Computed values

We ran r2SCAN+rVV10 on rhombohedral Ba$_2$PtGa [R3m] and found that its energy of exfoliation is 31.5 meV Å⁻², its energy of exfoliation is 137 meV/atom, its monolayer density of states at the Fermi level is 0.76 per eV per atom, its work function of the layer is 2.54 eV and its net magnetisation M of the isolated layer is 0.63 μB per formula unit.
We ran DFT-r2SCAN on a hexagonal Ti$_3$N(0001) slab [P6$_3$22] (N-terminated, with 3 Ti beneath) and found that its electron work function is 4.57 eV.
We ran r2SCAN+rVV10 with HSE06 band edges on Se on S's site in Ba2SeS [R-3m] (in the growth that favours it most) and found that its midgap formation energy is 0.19 eV.
We ran DFT-r2SCAN on an orthorhombic Ba$_2$CaWN$_4$(0 0 1) slab [Fddd] (Ba-terminated, with Ca beneath, from the bulk band edges) and found that its CBM depth below vacuum is 0.49 eV.
We ran DFT-r2SCAN on a rhombohedral Sc$_4$NiPt$_2$Zn(0001) slab [R$\bar{3}$m] (terminated by half a layer of Zn, with Sc beneath) and found that its surface energy is 1.39 J m-2.
We ran DFT-r2SCAN on a monoclinic Ba$_5$SrAu$_5$(0 1 0) slab [C2/m] (Ba$_5$SrAu$_5$-terminated, with Ba$_5$SrAu$_5$ beneath) and found that its electron work function is 2.38 eV.
When Li on Zn's site in Zn4Se3S [R3m] (site 3a at 0 0 0.74, in the growth that favours it most) is calculated with r2SCAN with HSE06 band edges, the defect formation energy ΔH$_D$,q (q = 0, E$_F$ = E$_V$) is 0.86 eV and the defect formation energy ΔH$_D$,q (q = -1, E$_F$ = E$_V$) is 0.97 eV.
When a monoclinic Mg(H$_2$SO$_4$)$_2$(HSO$_4$)$_2$(0 0 1) slab [P2$_1$/c] (O-terminated, with H (out of HO$_2$), 2 O (out of HO$_2$), H (out of HO), O, half a layer of S, O (out of HO), O, H (out of HO$_2$), 2 O (out of HO$_2$) and Mg beneath, from the bulk band edges) is calculated with DFT-HSE06, the CBM depth below vacuum is 1.85 eV.
When a trigonal LaScNi$_2$Ga$_2$(0001) slab [P$\bar{3}$m1] (terminated by half a layer of La, with NiGa beneath) is calculated with DFT-r2SCAN, the electron work function is 2.01 eV.
When a neutral Ag vacancy in Ag2GeO3 [P212121] (site 4a at 0.02 0.1 0.27, Ag-rich) is calculated with DFT-r2SCAN, the defect formation energy without geometry optimisation is 1.10 eV.
We ran DFT-HSE06 on the (102) surface of Ba4SrSn5O15 [P4/mmm] (ending in SnO2 over BaO, SnO2, BaO, SnO2, BaO, SnO2 and BaO, from the bulk band edges) and found that its CBM depth below vacuum is 3.52 eV.
We ran r2SCAN+U on a randomly mixed alloy of Zn(V$_x$Cr$_{1-x}$)$_2$O$_4$ (x = 0.75) [I4$_1$/a] and found that its mean magnitude of m$_s$(Cr) inside atomic spheres is 2.42 Bohr magnetons and its mean magnitude of m$_s$(V) inside atomic spheres is 1.50 Bohr magnetons.